Computed values

Crystal & Symmetry & Case & Method & Remark & Highest optical phonon frequency at Γ [cm^-1] \\
\hline
TiMoN2 & P-3m1 & - & PET-OMat-S (machine-learned potential) & without LO-TO splitting & 563 \\
tetragonal ordered Al$_{0.5}$Ga$_{0.5}$P & P-4m2 & -2.25% uniaxial strain along [110] & DFT-LDA & without LO-TO splitting & 451 \\
trigonal Al$_{3}$Cu$_{2}$ & P-3m1 & +0.8% biaxial strain in the (0001) plane & EAM (force field) & without LO-TO splitting & 293 \\
trigonal ordered Mg$_{0.5}$Cd$_{0.5}$Se$_{0.75}$Te$_{0.25}$ & P3m1 & - & r2SCAN meta-GGA & without LO-TO splitting & 311 \\